Simulation summary

When Ti5Co4Al (space group P4/mmm) is calculated with GGA-PBEsol, the density of states within about 0.2 eV of the Fermi level is 1.055 states/eV per atom and the largest spin moment on one atom is 0.551 μB.
When neutral interstitial F in Ga5AlAsSb5 (space group Pm) (24-atom cell) is calculated with HSE06 (remark: doubtful), the net spin moment of the cell is 0.500 μB and the largest spin moment on one atom is 0.089 μB.
We ran r²SCAN on a P-for-As substitution in BaRh2SnAs (space group I4mm) (1 in 5) and found that its lattice constant a is 4.145 Å, its lattice constant c is 13.54 Å, its mean distance from the doped site to its 4 nearest neighbours is 2.292 Å and its change in volume per atom is -0.660 %.
In experiments on CdS (P63mc), the ionisation energy is 7.21 eV. When the (11-20) surface of CdS (space group R3m) (6.2 Å film) is calculated with GAM, the ionization energy is 6.04 eV.